Computed values

RuMoN2 [Pnnm] by PET-MAD-S 1.6 (machine-learned potential) (remark: without LO-TO splitting) → highest Γ-point phonon frequency 600 1/cm